Calculated properties

| Crystal | System | Method | Remark | Result |
|---|---|---|---|---|
| gaseous tris(dimethylamido)indium (In(NMe2)3) | In atom (bonded to 3 N), free molecule | r2SCAN on r2SCAN+rVV10 geometries | - | Q$_{Bader}$ of In (ground state) 1.51 e; final-state partial charge on In from Bader analysis, including the charge of the core hole 1.83 e |
| breakdown of CCCCC already adsorbed on iridium (111) into CCCC* and adsorbed C | - | rev-vdW-DF2 | this method missed its lab check | activation barrier relative to the adsorbed reactant 1.28 eV |